Task: estimate the r2SCAN result for a (110)-oriented surface of MoCuCsS4 (I-4, no. 82).
Answer: surface energy σ 0.18 J m-2

Task: estimate the r2SCAN result for the (10-12) surface of HfTi2N3 (P63/mmc).
Answer: surface energy σ 2.22 J m-2